CuAu<sub>2</sub>TiSe<sub>4</sub> [P2<sub>1</sub>/m] was studied in r2SCAN+rVV10, where its average volume per atom equals 22.2 Å³/atom.

Fe<sub>2</sub>Co<sub>2</sub>B [Amm2] was studied in r2SCAN, where its E<sub>f</sub> equals -0.17 eV per atom.

Within r2SCAN, Mn5FeGe2 [P-4m2] is found to have a density of 7.56 g cm⁻³, an energy above the lowest-energy combination of other phases of 24 meV/atom, a cohesive energy of 3.70 eV per atom and a N(E<sub>F</sub>) of 0.56 per eV per atom.

MgInO<sub>2</sub> [P4<sub>2</sub>/mmc] was studied in r2SCAN, where its maximum atomic magnetic moment μ<sub>max</sub> equals 0.07 μB, its saturation magnetization equals 0.00 T and its energetic preference for ferromagnetism over the lowest-lying alternative ordering equals -43 meV per magnetic atom.

vaterite-type YBO3 [C2/c] was studied in r2SCAN+rVV10, where its density equals 4.53 g cm⁻³ and its cohesive energy equals 7.27 eV per atom.

Within r2SCAN+U, DyV<sub>2</sub>O<sub>4</sub> [Fddd] is found to have a density of 6.95 g cm⁻³ and an energy above the lowest-energy combination of other phases of 39 meV/atom.

NiPd<sub>2</sub>F<sub>6</sub> [P2<sub>1</sub>/c] was studied in r2SCAN+U, where its E<sub>f</sub> equals -1.71 eV per atom.

hexagonal ErFe₄B [P6/mmm, no. 191] was studied in r2SCAN, where its density equals 8.64 g cm⁻³, its energy above the lowest-energy combination of other phases equals 6 meV/atom and its N(E<sub>F</sub>) equals 0.38 per eV per atom.

Within r2SCAN, AgF [P6<sub>3</sub>/mmc] is found to have a density of 5.91 g cm⁻³ and a cohesive energy of 2.94 eV per atom. When AgF (Fm-3m) is measured, the density is 7.076 g/cm³ (293 K) and the cohesive energy is 571 kJ/mol (heats of formation).

SiP<sub>2</sub>O<sub>7</sub> [R-3] was studied in r2SCAN, where its K<sub>0</sub> equals 95 GPa.

Within r2SCAN+DMFT on the frontier bands at 600 K, paramagnetic, orthorhombic SrNbSe₃ [Pnma, no. 62] (bands: r2scan, kelvin: 600) is found to have an E<sub>g</sub> from paramagnetic frontier-band DMFT of 0.0 eV, a mass renormalization m*/m<sub>DFT</sub> from DMFT on the frontier bands of 1.3, an electronic specific heat coefficient per formula unit (frontier-band DMFT) of 7.4 mJ/(mol K²) and a long-time local moment m<sub>z</sub> (frontier-band DMFT, PM phase) of 0.3 μB.

Within r2SCAN, LiVF<sub>3</sub> [P6<sub>3</sub>22] is found to have a magnetic moment of 0.00 μB/atom.

Within r2SCAN+U, RbTlFeCrVO<sub>5</sub>(PO<sub>4</sub>) [Pnma] is found to have a spin-spiral energy gain over the lowest collinear state of 0.0 meV per magnetic atom, a deviation from collinearity of the nearest mutually rotated spins in the spin spiral of 0.00 deg and a turn angle per unit length of the magnetic spiral of 0 ° per nm.

Within r2SCAN+rVV10, Mn2TeCl2 [I-4m2] is found to have a K<sub>0</sub> of 25 GPa.

Within r2SCAN, Ca<sub>2</sub>La<sub>3</sub>Ge<sub>5</sub> [Cmcm] is found to have an E<sub>f</sub> of -0.86 eV per atom.

HfFe<sub>3</sub>Ag<sub>2</sub>As<sub>4</sub> [Pm] was studied in r2SCAN+rVV10, where its magnetic moment equals 0.00 μB/atom.

Within G0W0@r2SCAN, BaS<sub>3</sub>O<sub>9</sub> [P2/c] is found to have a minimum direct G0W0 band gap (r2SCAN starting point) of 7.17 eV and a G₀W₀/r²SCAN gap difference E<sub>g</sub>(direct) − E<sub>g</sub>(fundamental) of 0.05 eV.

Within r2SCAN+rVV10, Cu<sub>2</sub>ReCl<sub>6</sub> [P-3] is found to have an average volume per atom of 21.4 Å³/atom.

Within r2SCAN+rVV10, AgCu<sub>2</sub>PO<sub>4</sub> [P-1] is found to have an E<sub>f</sub> of -1.34 eV per atom.

Within r2SCAN+rVV10, In4As2Se3 [Cc] is found to have a density of 5.47 g cm⁻³, an energy above the lowest-energy combination of other phases of 3 meV/atom and a cohesive energy of 3.29 eV per atom.

Within r2SCAN, Fe3IrCd [P4/mmm] is found to have a maximum atomic magnetic moment μ<sub>max</sub> of 3.09 μB, a modulus of the electron spin polarization P(E<sub>F</sub>) of 32 % and an energetic preference for ferromagnetism over the lowest-lying alternative ordering of 31 meV per magnetic atom.

BaInNb2N5 [Cmcm] was studied in r2SCAN, where its average volume per atom equals 13.5 Å³/atom.

B<sub>2</sub>S<sub>3</sub> [P1] was studied in r2SCAN, where its E<sub>f</sub> equals -0.47 eV per atom. Experiment gives B2S3 (phase not stated) a formation enthalpy of -0.4987 eV/atom (298 K).

Within r2SCAN, ScHfSi [P4/nbm] is found to have an average volume per atom of 19.4 Å³/atom.

CuSnP [R3m] was studied in HSE06+D3, where its theoretical VBM–CBM gap equals 0.00 eV.

A (2-1-12)-oriented surface of Ga<sub>2</sub>IrO<sub>6</sub> [P312] was studied in r2SCAN, where its work function equals 6.99 eV.

Within r2SCAN, CuMgOF2 [P1] is found to have a theoretical minimum direct band gap of 1.06 eV.

Within r2SCAN, NiBe2 [Fd-3m] is found to have a magnetic moment of 0.00 μB/atom.

Within r2SCAN, Cs<sub>3</sub>Au<sub>3</sub>Sn<sub>2</sub> [R-3m] is found to have a magnetic moment of 0.00 μB/atom.

Within r2SCAN+rVV10, Mg<sub>3</sub>O<sub>2</sub>(TeO<sub>3</sub>) [P-1] is found to have an average volume per atom of 11.6 Å³/atom.

Within r2SCAN+rVV10, PbTiO<sub>4</sub> [P2/c] is found to have a magnetic moment of 0.00 μB/atom.

Within r2SCAN+rVV10, Al<sub>2</sub>Te<sub>3</sub> [P2<sub>1</sub>/m] is found to have an E<sub>f</sub> of -0.51 eV per atom. In the lab, Al2Te3 (phase not stated) shows a formation enthalpy of -78 kcal/mol (298 K, combustion microbomb calorimetry).